Calculated properties

r²SCAN gives the (102) surface of GdCuS2 (space group P21/c) a surface energy of 0.51 J/m².
r²SCAN gives the (111) surface of Cd6RhO8 (space group Fm-3m) a surface energy of 1.16 J/m².
r²SCAN gives the MnCu$_8$ (110) surface (space group I4/mmm) a surface energy of 1.70 J/m².
r2SCAN+rVV10 gives the (12-1) surface of PS2 (space group P21) a surface energy of 0.20 J/m².